* Si-N cleavage reaction in the SiN_x wet etch by aqueous HF (model cluster Si(NH2)3-NHSi(OH)3), 3 further explicit waters, etchant at 1 mol/L, associative path: B3LYP-D4/C-PCM (remark: this method missed its lab check; probably overstates the barrier, as another protonated group would leave first; ωB97M-V's Si-N barriers are far below those from measured etch rates) Gibbs free energy increase at 25 °C between the two points that define the ωB97M-V barrier 36.3 kJ mol⁻¹
* Ru(EtCp)2 adsorbed on Al-terminated RuAl(100): detailed balance with unit sticking on rev-vdW-DF2 (remark: this method missed its lab check on binding energies) log10 k_des(200 °C) in s⁻¹ 10.1, log10 k_des(300 °C) in s⁻¹ 11.3, log10 k_des(400 °C) in s⁻¹ 12.2
* near-surface diffusion of atomic H into the Pd(100) slab, 1.6 H atoms/nm², from its most stable site up to 2.15 Å deep to that 2.15 to 4.3 Å deep, no tunneling: BEEF-vdW + harmonic transition-state theory on rescaled rev-vdW-DF2 geometries and vibrations decadic logarithm of the 200 °C rate coefficient in s⁻¹ 11.0, decadic logarithm of the 300 °C rate coefficient in s⁻¹ 11.3, decadic logarithm of the 400 °C rate coefficient in s⁻¹ 11.6
* reaction TiCl3(OH)(g) → TiCl3(g) + OH(g): B2GP-PLYP-D3(BJ)//ωB97X-D3(BJ) (remark: not checked against measurements) bond strength (BDE, 0 K) 4.51 eV
* capture of a free electron by vapor-phase TaO(OH) with dissociation to TaO⁻ + OH: CCSD(T)//ωB97X-D3(BJ) (remark: not checked against measurements) thermodynamic threshold energy at 0 K 4.12 eV
* amorphous HfO2 with 6.7 OH/nm², WF6 adsorbed, 1.19 nm² cell, gas at 10 Pa: transition-state theory on HSE06-D3(BJ)//r2SCAN+rVV10 (remark: not checked against measurements; includes a rearrangement of the surface; one patch of a glass that a learned potential made) log10(equilibrium coverage) of the molecularly adsorbed species at 250 °C, as a fraction of sites and with reactions neglected 0.0
* ZrP2 [Pnma], r2SCAN structure, axes b < a < c: HSE06 + Boltzmann transport with a constant relaxation time (remark: the same calculation in r2SCAN missed its lab check on Hall coefficients for a constant mean free path; the mean Hall coefficient's sign depends on the scattering that is assumed; so anisotropic that a polycrystal's value can lie far from the mean) 295 K ordinary Hall coeff. (low field, B along a, − for electrons, + for holes) 35.7 ×10⁻¹⁰ m³/C, weak-field ordinary Hall coefficient at 295 K with the magnetic field along the b axis -22.9 ×10⁻¹⁰ m³/C, ordinary weak-field Hall coefficient at 295 K with the field along the c axis (negative for electron-like carriers) 11.2 ×10⁻¹⁰ m³/C, direction-averaged ordinary low-field Hall coefficient R_H at 295 K (negative for electrons) 7.99 ×10⁻¹⁰ m³/C
* Al3Sc [Pm-3m], vacancy-mediated migration of Ta, on Al's site, paired with a vacancy of Al: PBEsol on r2SCAN geometries (remark: the same calculation in r2SCAN missed its lab check; sensitive to the numerical settings) activation energy of diffusion at a fixed vacancy concentration 1.33 eV
* BuSH adsorbed on bare Cu(111), coverage 1.14 per nm², intact: r2SCAN+rVV10 minimum S-Cu distance between adsorbate S and surface Cu 2.33 angstrom, maximum adsorption-induced S–C bond length change 0.018 angstrom
* bare NiAl(110), O atom (bonded to C, and to Al of the surface; one of 2 alike) of intact adsorbed CO2, coverage 1.08 per nm²: r2SCAN+rVV10 (remark: at best metastable, as a reacted form is lower) d_O-C 1.30 angstrom, O–Al(surf) bond length 1.87 angstrom, height z (z = 0 at the top heavy atom of the adsorbate-free surface) 1.8 angstrom
* 2H-MoS2 [P63/mmc], Ce on Mo's site: DFT-HSE06 (remark: a lower state may be missing; not checked against measurements) upper limit of the stable charge-state range 0.00 e
* hydroxylated wz-ZnO(0001) (5.6 μ-OH nm⁻²), surface Zn atom (bonded to 3 O, and to S of the adsorbate; 1.1 Å below the adsorbate-free surface's top heavy atom) beside reacted EtSH (split into C2H5S (on Zn) and H (on O)), coverage 0.92 per nm²: r2SCAN on r2SCAN+rVV10 geometries (remark: the slab has an unscreened polarization field; other products may be lower) Bader effective charge of zinc in the ground state 1.18 e, QTAIM charge of Zn in the presence of the core hole, including the hole's charge 1.72 e